Simulation summary

Task: estimate the DFT-PBEsol result for BeZnSiGeAs4 (I-4, No. 82).
Answer: elastic constant C33 120.5 GPa, elastic constant C44 60.40 GPa, highest zone-centre vibration of the computed cell 510.6 cm⁻¹, energy of mixing from BeZnGe2As4 and BeZnSi2As4 in the I-4 structure 2.906 meV/atom, Poisson's ratio (Hill average) 0.237 and longitudinal speed of sound in a polycrystal 5.379 km/s

Q: What does DFT-HSE06 give for LaRh6Sn4 (P-6m2, No. 187)?
A: The elastic constant C33 is 222.2 GPa, the elastic constant C44 is 76.47 GPa and the Poisson's ratio (Hill average) is 0.338.